According to r²SCAN+rVV10, ZnInGeAs₃ (space group Cm) has a bulk modulus of 67 GPa.
At the HSE level, LiCa₂IO₆ (space group R3̄) shows a calculated band gap of 5.03 eV.
According to r²SCAN+rVV10, Ga2Si5O13 (space group C2/c) has a net magnetic moment of 0.00 μB/atom.
At the r²SCAN level, Ir₃PtSn₄ (space group P2₁/c) shows a volume of 19.6 Å³/atom.
According to r²SCAN, ordered Al₂PI₁.₆₂₅Br₁.₃₇₅ (space group P1) has a formation energy of -0.86 eV/atom.
According to HSE, Hf₂ZrO₆ (space group Pbcn) has a calculated band gap of 6.22 eV.
According to r²SCAN+rVV10, RhOsSbTeS₂ (space group P2₁) has a net magnetic moment of 0.00 μB/atom.
According to r²SCAN, a (213̄0)-oriented surface of Cu₃S₄ (space group P6₃/m) (remark: perhaps lowered by a distortion) has a surface energy of 0.04 J/m2.
At the r²SCAN level, Cu₂MgGeO₄ (space group P2/c) shows a calculated least direct gap of 1.52 eV.
At the r²SCAN level, Pt3Pb7 (space group Im-3m) shows a density of 13.28 g/cm³, an energy above competing phases of 61 meV/atom, a cohesive energy of 3.83 eV/atom and a states at Fermi level of 0.59 per eV per atom.
According to r²SCAN, EuAl (space group Pmmn) has a largest atomic moment of 7.01 μB, a magnetisation of 1.58 T, a size of the spin polarisation at Fermi level of 58 % and a lead of parallel spins over the best other order of 12 meV per magnetic atom.
At the r²SCAN level, a (102̄)-oriented surface of Pd₂GaSi (space group P2₁) shows a surface energy of 0.89 J/m2.
At the r²SCAN level, a (114)-oriented surface of SrPd₂As₂ (space group I4/mmm) shows a work function of 4.10 eV.
According to r²SCAN, LuF3 (space group Pnma) has a density of 8.31 g/cm³, an energy above competing phases of -1005 meV/atom and a cohesive energy of 6.13 eV/atom. In experiments on it, the density is 8.29 g/cm³ (orthorhombic).
According to r²SCAN, Re₆RuCN₂ (space group P6̄m2) has a net magnetic moment of 0.00 μB/atom.
According to RPBE, a (001)-oriented surface of FePd (space group P2/m) (slab: large) has an adsorption energy of O by RPBE of 0.81 eV.